B3LYP-D4/C-PCM with 12 explicit outer waters run on [Sn(C2H4NO2)(H2O)2]⁺(aq), seesaw, singlet, ligand bound by 1 amine N and 1 carboxyl O; ligand, in any protonation state: glycinate finished: ⟨r(Sn–N_amine)⟩ = 2.300 Å, Sn–O(ligand carboxyl) bond distance (mean) = 2.341 Å, average tin–water bond length = 2.344 Å, number of H-bonds donated by the solute to the outer waters = 6, number of solute–outer water hydrogen bonds with the solute as acceptor = 3